DFT results

Q: What does DFT-HSE06 give for C9H20N2O4 (Cmc21)?
A: The computed band gap is 5.64 eV.

Task: estimate the DFT-HSE06 result for tetragonal ordered CsAlGe0.5Si0.5 (P4mm).
Answer: computed band gap 0.00 eV

Q: What does DFT-HSE06 give for rhombohedral HfSn(BO3)2 (R-3)?
A: The computed band gap is 4.86 eV.

Q: What does DFT-HSE06 give for La3CuSnS7 (P63)?
A: The computed band gap is 2.87 eV.

Q: What does DFT-r2SCAN give for rhombohedral Ho6OsO12 (R-3) (remark: 4f levels left out)?
A: The computed band gap is 0.31 eV.

Task: estimate the DFT-HSE06 result for monoclinic Hg2VO3(PO4) (Cm).
Answer: computed band gap 3.38 eV

Task: estimate the DFT-HSE06 result for K3Sm2TbSe6 (C2/m) (remark: 4f levels left out).
Answer: computed band gap 2.65 eV

Task: estimate the DFT-HSE06 result for monoclinic KTl2F8 (C2/m).
Answer: computed band gap 3.21 eV

Q: What does DFT-HSE06 give for Ce3Pr2NdN6 (C2/m) (remark: 4f levels left out)?
A: The computed band gap is 0.00 eV.

Q: What does r2SCAN+U+rVV10 give for triclinic KNiFe2Br8 (P1)?
A: The computed band gap is 0.91 eV.

Q: What does DFT-HSE06 give for PbSnBr4 (P2/m)?
A: The computed band gap is 2.73 eV.

Q: What does DFT-r2SCAN give for hexagonal LaMgZn (P-62m)?
A: The computed band gap is 0.00 eV.

Task: estimate the DFT-HSE06 result for orthorhombic Na3Y(CO3)3 (Ama2).
Answer: computed band gap 6.92 eV

Task: estimate the r2SCAN+rVV10 result for AlGeTe3 (Cmc21).
Answer: computed band gap 0.00 eV

Task: estimate the DFT-HSE06 result for HgZnS2 (Cm).
Answer: computed band gap 1.52 eV

Q: What does DFT-HSE06 give for monoclinic Rb5SbO5 (C2)?
A: The computed band gap is 2.75 eV.